When Ru_n (n = 3) on an α-cristobalite SiO<sub>2</sub>(101) slab carrying 4.9 surface NH<sub>2</sub> groups/nm² (putative global minimum, unreacted with the surface) is calculated with r2SCAN+rVV10 (remark: this method missed its lab check; may include a change of the surface itself; an atom lies within the surface; includes the cost of raising sunken adatoms to the surface; rests on an intact structure that is metastable against reacting with the surface; the surface is metastable, as it has a lower form), the island binding energy per atom with respect to well-separated adatoms (> 0 if bound) is 1.08 eV and the energy required to detach a single atom from the cluster onto the bare surface as an isolated adatom is 1.68 eV. We ran DFT (PBEsol) on adsorbed Pt cluster of size n = 5 on Mo(110) (putative global minimum, unreacted with the surface) (remark: the same calculation in r2SCAN+rVV10 missed its lab check) and found that its island binding energy per atom with respect to well-separated adatoms (> 0 if bound) is 0.22 eV, its energy required to detach a single atom from the cluster onto the bare surface as an isolated adatom is 0.36 eV, its E<sub>form</sub> per atom (vs. bulk metal) is -0.70 eV and its E_3 + E_2 − E<sub>N</sub> (adsorbed clusters, N the total number of atoms) is 0.56 eV. We ran r2SCAN+rVV10 on adsorbed Ag cluster of size n = 3 on Ru(0001) (putative global minimum, unreacted with the surface) (remark: this method missed its lab check; the program warned about an electronic state) and found that its island binding energy per atom with respect to well-separated adatoms (> 0 if bound) is 0.12 eV, its energy required to detach a single atom from the cluster onto the bare surface as an isolated adatom is 0.24 eV, its E<sub>form</sub> per atom (vs. bulk metal) is 0.04 eV and its E<sub>bind</sub> per atom, free-atom reference (positive = stable) is 3.13 eV. When Al_6/TiN(111)-Ti (clean surface, Ti-terminated) (putative global minimum, unreacted with the surface) is calculated with DFT (PBEsol) (remark: the same calculation in r2SCAN+rVV10 missed its lab check; a larger cell may hold a lower, longer shape; the slab's magnetism may be an artefact), the island binding energy per atom with respect to well-separated adatoms (> 0 if bound) is 0.64 eV, the E<sub>form</sub> per atom (vs. bulk metal) is -0.69 eV, the E<sub>bind</sub> per atom, free-atom reference (positive = stable) is 4.50 eV, the E_4 + E_2 − E<sub>N</sub> (adsorbed clusters, N the total number of atoms) is 1.62 eV and the E_3 + E_3 − E<sub>N</sub> (adsorbed clusters, N the total number of atoms) is 1.20 eV. We ran RPBE on a 5-atom Mo cluster on Co(0001) (lowest form found, unreacted with the surface) (remark: the same calculation in r2SCAN+rVV10 missed its lab check; rests on an intact structure that is metastable against reacting with the surface) and found that its island binding energy per atom with respect to well-separated adatoms (> 0 if bound) is 0.90 eV, its energy required to detach a single atom from the cluster onto the bare surface as an isolated adatom is 0.87 eV, its E<sub>form</sub> per atom (vs. bulk metal) is 1.34 eV, its E<sub>bind</sub> per atom, free-atom reference (positive = stable) is 4.31 eV and its E_3 + E_2 − E<sub>N</sub> (adsorbed clusters, N the total number of atoms) is 1.11 eV. We ran r2SCAN+rVV10 on 6-atom Cu cluster on clean Si(100), p(2×2) asymmetric-dimer reconstruction (putative global minimum, unreacted with the surface) (remark: this method missed its lab check) and found that its island binding energy per atom with respect to well-separated adatoms (> 0 if bound) is 0.28 eV, its E<sub>form</sub> per atom (vs. bulk metal) is 0.42 eV, its E<sub>bind</sub> per atom, free-atom reference (positive = stable) is 3.72 eV, its E_4 + E_2 − E<sub>N</sub> (adsorbed clusters, N the total number of atoms) is 0.38 eV and its E_3 + E_3 − E<sub>N</sub> (adsorbed clusters, N the total number of atoms) is 0.43 eV. We ran rev-vdW-DF2 on Au_6 on hydroxylated α-Al<sub>2</sub>O<sub>3</sub>(0001) (15.3 bridging OH nm⁻²) (putative global minimum, unreacted with the surface) (remark: the same calculation in r2SCAN+rVV10 missed its lab check; a larger cell may hold a lower, longer shape; the flat form isn't level) and found that its island binding energy per atom with respect to well-separated adatoms (> 0 if bound) is 1.39 eV, its energy required to detach a single atom from the cluster onto the bare surface as an isolated adatom is 2.13 eV, its E<sub>form</sub> per atom (vs. bulk metal) is 1.17 eV, its E<sub>bind</sub> per atom, free-atom reference (positive = stable) is 2.20 eV, its E_4 + E_2 − E<sub>N</sub> (adsorbed clusters, N the total number of atoms) is 0.93 eV and its E_3 + E_3 − E<sub>N</sub> (adsorbed clusters, N the total number of atoms) is 2.46 eV. When Bi_3 on single-layer WSe<sub>2</sub> (putative global minimum, unreacted with the surface) is calculated with DFT (PBEsol) (remark: the same calculation in r2SCAN+rVV10 missed its lab check), the island binding energy per atom with respect to well-separated adatoms (> 0 if bound) is 1.74 eV, the energy required to detach a single atom from the cluster onto the bare surface as an isolated adatom is 2.45 eV and the E<sub>bind</sub> per atom, free-atom reference (positive = stable) is 2.00 eV. We ran RPBE on a 3-atom Rh cluster on θ-TaN(0001), with a full layer of NH in the places of the next N (lowest form found, unreacted with the surface) (remark: the same calculation in r2SCAN+rVV10 missed its lab check; rests on an intact structure that is metastable against reacting with the surface; an idealized termination) and found that its island binding energy per atom with respect to well-separated adatoms (> 0 if bound) is 1.20 eV, its energy required to detach a single atom from the cluster onto the bare surface as an isolated adatom is 2.13 eV, its E<sub>form</sub> per atom (vs. bulk metal) is 2.86 eV and its E<sub>bind</sub> per atom, free-atom reference (positive = stable) is 2.12 eV. We ran rev-vdW-DF2 on a 2-atom Sn cluster on monolayer MoS2 (lowest form found, unreacted with the surface) (remark: the same calculation in r2SCAN+rVV10 missed its lab check) and found that its island binding energy per atom with respect to well-separated adatoms (> 0 if bound) is 0.83 eV and its energy required to detach a single atom from the cluster onto the bare surface as an isolated adatom is 1.67 eV. We ran DFT (PBEsol) on Rh_6/WC(0001)-W (clean surface, W-terminated) (putative global minimum, unreacted with the surface) (remark: the same calculation in r2SCAN+rVV10 missed its lab check; a larger cell may hold a lower, longer shape) and found that its island binding energy per atom with respect to well-separated adatoms (> 0 if bound) is 0.31 eV, its energy required to detach a single atom from the cluster onto the bare surface as an isolated adatom is 0.64 eV, its E<sub>form</sub> per atom (vs. bulk metal) is -0.37 eV, its E<sub>bind</sub> per atom, free-atom reference (positive = stable) is 7.04 eV, its E_4 + E_2 − E<sub>N</sub> (adsorbed clusters, N the total number of atoms) is 0.84 eV and its E_3 + E_3 − E<sub>N</sub> (adsorbed clusters, N the total number of atoms) is 0.70 eV. We ran DFT (PBEsol) on an adsorbed ruthenium cluster of 3 atoms on clean RuO<sub>2</sub>(110) (putative global minimum, unreacted with the surface) (remark: the same calculation in r2SCAN+rVV10 missed its lab check; rests on an intact structure that is metastable against reacting with the surface; the slab's magnetism may be an artefact) and found that its island binding energy per atom with respect to well-separated adatoms (> 0 if bound) is 0.99 eV, its energy required to detach a single atom from the cluster onto the bare surface as an isolated adatom is 1.56 eV, its E<sub>form</sub> per atom (vs. bulk metal) is 2.08 eV and its E<sub>bind</sub> per atom, free-atom reference (positive = stable) is 5.69 eV. When a cluster of 4 W atoms on the bare monoclinic HfO<sub>2</sub>(-111) surface (putative global minimum, unreacted with the surface) is calculated with DFT (PBEsol) (remark: the same calculation in r2SCAN+rVV10 missed its lab check; rests on an intact structure that is metastable against reacting with the surface), the island binding energy per atom with respect to well-separated adatoms (> 0 if bound) is 3.10 eV, the energy required to detach a single atom from the cluster onto the bare surface as an isolated adatom is 4.65 eV and the E_2 + E_2 − E<sub>N</sub> (adsorbed clusters, N the total number of atoms) is 4.80 eV. When adsorbed Ta cluster of size n = 4 on W(110) (putative global minimum, unreacted with the surface) is calculated with RPBE (remark: the same calculation in r2SCAN+rVV10 missed its lab check), the island binding energy per atom with respect to well-separated adatoms (> 0 if bound) is 0.46 eV, the energy required to detach a single atom from the cluster onto the bare surface as an isolated adatom is 0.78 eV, the E<sub>form</sub> per atom (vs. bulk metal) is 0.32 eV, the E<sub>bind</sub> per atom, free-atom reference (positive = stable) is 7.15 eV and the E_2 + E_2 − E<sub>N</sub> (adsorbed clusters, N the total number of atoms) is 1.12 eV. We ran r2SCAN+rVV10 on a 3-atom Mo cluster on bare Si0.5Ge0.5(100), with buckled dimers (p(2×2)) (putative global minimum, unreacted with the surface) (remark: this method missed its lab check; may include a change of the surface itself; an atom lies within the surface; rests on an intact structure that is metastable against reacting with the surface) and found that its island binding energy per atom with respect to well-separated adatoms (> 0 if bound) is 0.55 eV, its energy required to detach a single atom from the cluster onto the bare surface as an isolated adatom is 0.69 eV, its E<sub>form</sub> per atom (vs. bulk metal) is 1.59 eV and its E<sub>bind</sub> per atom, free-atom reference (positive = stable) is 4.40 eV. When Cu(111)-supported Cu2 cluster (putative global minimum, unreacted with the surface) is calculated with RPBE (remark: the same calculation in r2SCAN+rVV10 missed its lab check), the island binding energy per atom with respect to well-separated adatoms (> 0 if bound) is 0.07 eV, the energy required to detach a single atom from the cluster onto the bare surface as an isolated adatom is 0.14 eV, the E<sub>form</sub> per atom (vs. bulk metal) is 0.63 eV and the E<sub>bind</sub> per atom, free-atom reference (positive = stable) is 2.41 eV.